Formula, System, Functional, Remark, Result
one Ti atom on free-standing monolayer 1H-WSe2 with a vacancy of one W and three of its Se neighbours (cut from the upper face), at the transition state for passing through, r²SCAN+rVV10, -, "height above the mid-plane of the sheet -0.20 Å; Bader charge on the Ti atom 1.39 e; Hirshfeld atomic spin moment, Ti 0.37 Bohr magnetons; total spin magnetic moment 2 Bohr magnetons; minimum Ti–Se distance 2.44 Å; minimum Ti–W distance 3.08 Å"
gaseous Ru(EtCp)Et(CO)2, name: dicarbonyl(ethyl)(ethylcyclopentadienyl)ruthenium, binary-encounter-Bethe (BEB) theory on Hartree-Fock orbitals with an ωB97M-V threshold, not checked against measurements; Hartree-Fock's electronic state may differ from DFT's, electron-impact ionisation rate coefficient for Maxwellian electrons at kT = 2 eV 8.8e-16 m³/s; electron-impact ionisation rate coefficient for Maxwellian electrons at kT = 3 eV 6.1e-15 m³/s; electron-impact ionisation rate coefficient for Maxwellian electrons at kT = 5 eV 3.8e-14 m³/s; electron-impact ionisation rate coefficient for Maxwellian electrons at kT = 10 eV 2e-13 m³/s